Simulation summary

Formula, Symmetry, Functional, Film's extinction coefficient k at 193 nm, Film's refractive index n at 193 nm
NiAs-type TiSb, -, "r2SCAN+rVV10, with independent particles", 2.24, 1.30
monoclinic HgBiAs, Cm, "r2SCAN, with independent particles", 1.66, 0.73
rhombohedral TlBiSe₂, R3̄m, "r2SCAN+rVV10 with the gap of HSE06, with independent particles", 1.42, 0.75
GeAs2Te4, R-3m, "r2SCAN with the gap of HSE06, with independent particles", 1.45, 1.28